{"formula": "an extra Co atom in amorphous GeO2", "case": "charge +3, Fermi level at mid-gap, mean over cells' lowest sites", "xc": "DD-PBE0 on r2SCAN geometries", "remark": "not checked against measurements; a learned potential made the glass; an electronic state is unsure; this method may prefer other sites", "solution energy (against a free Co atom) [eV]": -1.89}
{"formula": "amorphous In-Zn oxide (In:Zn = 1:5)", "case": "O atom (bonded to 2 In and 2 Zn; 3.17 Å from the defect) at an O vacancy holding one H (charge +1; as H on metal; the missing O was bonded to 2 In and 2 Zn; nearest metals Zn at 2.0 Å, In at 2.2 Å, Zn at 2.3 Å, In at 2.4 Å and In at 2.8 Å)", "xc": "r2SCAN", "remark": "such values missed their lab check; a learned potential made the glass", "quadrupole coupling C_Q of ¹⁷O [MHz]": -2.51, "field-gradient asymmetry η": 0.61}
{"formula": "sublimation 1/2 Hg2(S2CNEt2)4(s) → HgC10H20N2S4(g)", "case": "P21/c phase, molecular solid, 2 formula units in each primitive cell", "xc": "r2SCAN-D4//rev-vdW-DF2", "remark": "the same calculation in rev-vdW-DF2 missed its lab check on differences between like compounds", "static sublimation energy (no vibrations) [kJ/mol]": 151.2, "sublimation enthalpy at 298 K (estimated as the static energy minus 2RT) [kJ/mol]": 146.3}
{"formula": "amorphous In-Ga oxide (In:Ga = 3:1)", "case": "metal atom (of those within 4 Å) whose 1s level changes most at an O vacancy (charge +2)", "xc": "HSE06 on r2SCAN geometries", "remark": "such values missed their lab check, which had only other elements; a learned potential made the glass; some sites aren't minima in HSE06; some sites include a lasting rearrangement of the glass", "size of the quadrupole coupling C_Q of ¹¹⁵In (mean over the 5 sites where it's bonded to 6 O) [MHz]": 196}